Calculated properties

Compound, Case, Functional, Remark, Result
formation of [Mn(C5H7O2)(H2O)4]⁺ from [Mn(H2O)6]²⁺ and C5H7O2⁻ with release of 2 H2O in aqueous solution, "ligand, in any protonation state: acetylacetonate", PBE0-D3(BJ)/SMD//B3LYP-D4 with 12 explicit outer waters, the same calculation in ωB97M-V/SMD missed its lab check; the method's mean absolute error on like measurements is 2.2 log units, common logarithm of the equilibrium binding constant at 25 °C 8.0
[La(H2O)9]³⁺(aq) + C4H4O6²⁻(aq) ⇌ [La(C4H4O6)(H2O)7]⁺(aq) + 2 H2O, "ligand, in any protonation state: L-tartrate", r²SCAN-D4/SMD//B3LYP-D4 with no outer waters, the same calculation in ωB97M-V/SMD missed its lab check; the method's mean absolute error on like measurements is 8.8 log units, common logarithm of the equilibrium binding constant at 25 °C 8.7
the aqueous equilibrium [Pd(H2O)4]²⁺ + NO3⁻ ⇌ [Pd(NO3)(H2O)3]⁺ + H2O, "ligand, in any protonation state: nitrate", ωB97M-V/C-PCM//B3LYP-D4 with no outer waters, the same calculation in ωB97M-V/SMD missed its lab check, common logarithm of the equilibrium binding constant at 25 °C 9.3
formation of [Cu(C3H6NO3)(H2O)4]⁺ from [Cu(H2O)6]²⁺ and C3H6NO3⁻ with release of 2 H2O in aqueous solution, "ligand, in any protonation state: L-serinate", LC-ωPBE-D3(BJ)/SMD//B3LYP-D4 with no outer waters, the same calculation in ωB97M-V/SMD missed its lab check; the method's mean absolute error on like measurements is 8.8 log units, common logarithm of the equilibrium binding constant at 25 °C 20.4
substitution of C3H3N2⁻ for H2O in aqueous [Ga(H2O)6]³⁺ to form [Ga(C3H4N2)(OH)(H2O)4]²⁺, "ligand, in any protonation state: imidazole", DLPNO-CCSD(T)/CBS//B3LYP-D4 plus ωB97M-V/SMD solvation with no outer waters, the same calculation in ωB97M-V/SMD missed its lab check; the method's mean absolute error on like measurements is 9.5 log units, common logarithm of the equilibrium binding constant at 25 °C 27.6
reaction of [Fe(NH3)4(H2O)2]²⁺ with NH3 in water to give [Fe(NH3)5(H2O)]²⁺ and H2O, -, ωB97M-V/SMD//B3LYP-D4 with no outer waters, this method missed its lab check; the method's mean absolute error on like measurements is 8.1 log units; a species may have a lower form, common logarithm of the equilibrium binding constant at 25 °C 1.9; ΔrG⦵(25 °C) -11.1 kJ mol⁻¹
binding of HPO4²⁻ to [Mn(H2O)6]²⁺ yielding [Mn(HPO4)(H2O)5] + H2O in aqueous solution, "ligand, in any protonation state: phosphate", r²SCAN-D4/SMD//B3LYP-D4 with 12 explicit outer waters, the same calculation in ωB97M-V/SMD missed its lab check; the method's mean absolute error on like measurements is 1.9 log units, common logarithm of the equilibrium binding constant at 25 °C 3.7
aqueous complex formation ([Zn(H2O)6]^2+ + C2H6O2 = [Zn(C2H6O2)(H2O)4]^2+ + 2 H2O), "ligand, in any protonation state: ethylene glycol", LC-ωPBE-D3(BJ)/SMD//B3LYP-D4 with no outer waters, the same calculation in ωB97M-V/SMD missed its lab check; the method's mean absolute error on like measurements is 8.8 log units, common logarithm of the equilibrium binding constant at 25 °C 1.3
the aqueous equilibrium [Ru(H2O)6]²⁺ + C3H4N2 ⇌ [Ru(C3H4N2)(H2O)5]²⁺ + H2O, "ligand, in any protonation state: pyrazole", PBE0-D3(BJ)/SMD//B3LYP-D4 with no outer waters, the same calculation in ωB97M-V/SMD missed its lab check; the method's mean absolute error on like measurements is 8.8 log units, common logarithm of the equilibrium binding constant at 25 °C 10.4
formation of [Sn(C2H4O2)(OH)(H2O)2]⁺ from [Sn(H2O)5]²⁺ and C2H3O2⁻ with release of 2 H2O in aqueous solution, "ligand, in any protonation state: acetate", PBE0-D3(BJ)/SMD//B3LYP-D4 with no outer waters, the same calculation in ωB97M-V/SMD missed its lab check; the method's mean absolute error on like measurements is 8.8 log units, common logarithm of the equilibrium binding constant at 25 °C 10.8
the aqueous equilibrium [ScF4(H2O)2]⁻ + F⁻ ⇌ [ScF5(H2O)]²⁻ + H2O, -, r²SCAN-D4/SMD//B3LYP-D4 with no outer waters, the same calculation in ωB97M-V/SMD missed its lab check; the method's mean absolute error on like measurements is 8.8 log units, common logarithm of the equilibrium binding constant at 25 °C 11.1
the aqueous equilibrium [Cu(H2O)4]⁺ + C2H3N ⇌ [Cu(C2H3N)(H2O)3]⁺ + H2O, "ligand, in any protonation state: acetonitrile", ωB97M-V/C-PCM//B3LYP-D4 with no outer waters, the same calculation in ωB97M-V/SMD missed its lab check, common logarithm of the equilibrium binding constant at 25 °C 3.1
the aqueous equilibrium [Zn(H2O)6]²⁺ + C7H5O2⁻ ⇌ [Zn(C7H5O2)(H2O)5]⁺ + H2O, "ligand, in any protonation state: benzoate", r²SCAN-D4/SMD//B3LYP-D4 with 12 explicit outer waters, the same calculation in ωB97M-V/SMD missed its lab check; the method's mean absolute error on like measurements is 1.9 log units, common logarithm of the equilibrium binding constant at 25 °C 4.2
reaction of [Co(HO2)(H2O)5]²⁺ with HO2⁻ in water to give [Co(H2O2)(O2)(H2O)4]⁺ and H2O, "ligand, in any protonation state: peroxide", ωB97M-V/SMD//B3LYP-D4 with 12 explicit outer waters, "this method missed its lab check; the method's mean absolute error on like measurements is 1.8 log units; a ligand is largely a radical, so the oxidation state is only formal", common logarithm of the equilibrium binding constant at 25 °C 10.2; ΔrG⦵(25 °C) -58.2 kJ mol⁻¹
substitution of H2O in [Fe(H2O)6]²⁺ by Cl⁻ to give [FeCl(H2O)5]⁺ in water, -, r²SCAN-D4/SMD//B3LYP-D4 with 12 explicit outer waters, the same calculation in ωB97M-V/SMD missed its lab check; the method's mean absolute error on like measurements is 1.9 log units, common logarithm of the equilibrium binding constant at 25 °C -0.7
ligand exchange [In(H2O)6]³⁺ + Cl⁻ → [InCl(H2O)5]²⁺ + H2O in water, -, ωB97M-V/SMD//B3LYP-D4 with 12 explicit outer waters, this method missed its lab check; the method's mean absolute error on like measurements is 1.8 log units, common logarithm of the equilibrium binding constant at 25 °C 1.5; ΔrG⦵(25 °C) -8.3 kJ mol⁻¹